orthorhombic BaCaIrAgN (No. 74), -0.5% biaxial strain parallel to (001); PBEsol; volume: 21.5 Å³ per atom
trigonal MgHfN$_{2}$ (No. 156); HISS; calculated band gap: 4.07 eV
tetragonal TaNb$_{2}$Mo$_{5}$ (No. 139); r2SCAN; formation energy: -0.13 eV per atom
Cd2Hg3S3Se2 (Imm2); PBEsol; calculated band gap: 0.00 eV
rhombohedral barium hexafluorostannate (No. 166), -1% uniaxial strain parallel to [11$\bar{2}$0]; PBEsol; volume: 15.0 Å³ per atom
half-Heusler ZrRhSb; r2SCAN; lowest optical phonon at the zone centre (negative if imaginary): 183.9 cm⁻¹; mean lattice thermal conductivity at 300 K: 19.78 W/(m K); mean lattice thermal conductivity at 300 K with a single isotope of each element: 20.58 W/(m K)
BiZrLaO6 (P312); MACE-MPA-0 (machine-learned potential); volume: 15.7 Å³ per atom
Sr3BaS4 (Pm-3m); PBEsol; static dielectric constant: 13.1
SrNi3Si2 (P6/mmm); SevenNet-0 (machine-learned potential) (remark: without LO-TO splitting); highest zone-center phonon frequency: 351 cm⁻¹
L10 MnNi; HSE06; formation energy: -0.43 eV per atom
monoclinic La$_{2}$SeSPo (No. 8); LDA; calculated band gap: 1.37 eV
orthorhombic MgCdSTe (No. 25), -3% biaxial strain parallel to (001); PBEsol on HSE06 bands + spin-orbit coupling; electron mobility at 300 K (mean over directions): 327.1 cm²/(V s); electron mobility at 300 K (in the strained plane, on average): 316.4 cm²/(V s); electron mobility at 300 K (normal to the strained plane): 348.5 cm²/(V s); hole mobility at 300 K (mean over directions): 34.58 cm²/(V s); hole mobility at 300 K (in the strained plane, on average): 46.87 cm²/(V s); hole mobility at 300 K (normal to the strained plane): 9.994 cm²/(V s)
LuCoH6 (R-3m); HSE06; calculated band gap: 2.16 eV
BeZnI2Br2 (C2); HSE06+D3; mean distance from I to its 2 nearest neighbours: 2.517 Å; mean distance from Br to its 2 nearest neighbours: 2.320 Å
tetragonal Ta$_{4}$Al (No. 87); r2SCAN; resistivity from phonons at 300 K (in the basal plane): 55.14 μΩ cm; resistivity from phonons at 300 K (along c): 36.73 μΩ cm; electron-phonon coupling constant λ: 0.494; electrons' mean free path at 300 K: 3.847 nm
orthorhombic Mg$_{2}$GaAsN$_{4}$ (No. 31); r2SCAN; formation energy: -0.64 eV per atom
rhombohedral Ta$_{2}$RuAl$_{3}$ (No. 166); r2SCAN; resistivity from phonons at 300 K (in the basal plane): 48.49 μΩ cm; resistivity from phonons at 300 K (along c): 62.18 μΩ cm; electron-phonon coupling constant λ: 0.793; electrons' mean free path at 300 K: 2.754 nm
trigonal Zn$_{3}$Zr$_{2}$TiN$_{6}$ (No. 157); PBEsol; volume: 11.6 Å³ per atom
tetragonal Zr$_{2}$NbC$_{3}$ (No. 139); r2SCAN; resistivity times mean free path, ρλ (along c): 12.48 10⁻¹⁶ Ω m²
monoclinic CaAsPN$_{4}$ (No. 9); HSE06+BSE; binding energy of the lowest direct exciton: 0.615 eV; energy of the lowest bright exciton: 4.174 eV; refractive index at 589 nm with excitons: 2.195
tetragonal calcium pernitride (No. 139), with the lattice vectors of SrN$_{2}$; GAM; density of states within about 0.2 eV of the Fermi level: 0.551 states/eV per atom; mean Fermi velocity: 4.493 10⁵ m/s; Drude plasma energy (mean over directions): 4.471 eV; Drude plasma energy (in the basal plane): 3.693 eV; Drude plasma energy (along c): 5.718 eV; resistivity times mean free path, ρλ (mean over directions): 12.42 10⁻¹⁶ Ω m²
LaAu4Sb (F-43m); HSE06; volume: 21.7 Å³ per atom
tetragonal La$_{4}$CuAl (No. 123); PBEsol (remark: without LO-TO splitting); highest zone-center phonon frequency: 220 cm⁻¹
tetragonal CsAgBr$_{2}$ (No. 129); r²SCAN+D3(BJ)+SOC; calculated band gap: 2.43 eV
tetragonal NiCu$_{4}$ (No. 87); EAM (force field); volume: 11.7 Å³ per atom
rhombohedral NaScTe$_{2}$ (No. 166); r2SCAN; mean lattice thermal conductivity at 300 K: 2.833 W/(m K); lattice thermal conductivity across the c axis at 300 K: 3.558 W/(m K); lattice thermal conductivity along the c axis at 300 K: 1.382 W/(m K); mean lattice thermal conductivity at 300 K with a single isotope of each element: 2.881 W/(m K)
Al6AsN5 (P31m); PBEsol; formation energy: -1.18 eV per atom
rhombohedral Ba$_{4}$As$_{2}$BrI (No. 166); SevenNet-0 (machine-learned potential) (remark: without LO-TO splitting); highest zone-center phonon frequency: 137 cm⁻¹
tetragonal HfNbMo$_{2}$ (No. 123); r2SCAN; resistivity times mean free path, ρλ (in the basal plane): 5.772 10⁻¹⁶ Ω m²; resistivity times mean free path, ρλ (along c): 6.089 10⁻¹⁶ Ω m²
monoclinic V$_{10}$CuAg (No. 12); PET-MAD-S 1.6 (machine-learned potential); formation energy: 0.11 eV per atom
tetragonal SrRu$_{2}$BGe$_{2}$ (No. 123); PET-OMAD-S (machine-learned potential); bulk modulus: 126 GPa
monoclinic InAl$_{3}$Ga$_{3}$P$_{4}$Sb$_{3}$ (No. 8), -3% biaxial strain parallel to (001); HSE06; volume: 23.6 Å³ per atom